Computed values

According to LAK on r2SCAN geometries, a Ga atom (bonded to 4 O; 2.93 Å from the defect) at an O vacancy holding two H (charge 0; as two H on metals; the missing O was bonded to 2 In and 1 Ga; nearest metals In at 2.0 Å, Ga at 2.0 Å, In at 2.9 Å, Ga at 3.6 Å and Ga at 3.9 Å) in am-InGaZnO₄ (remark: such values missed their lab check; a learned potential made the glass; includes a lasting rearrangement of the glass) has a ⁷¹Ga quadrupole coupling C_Q (eQV_zz/h) of -10.1 MHz.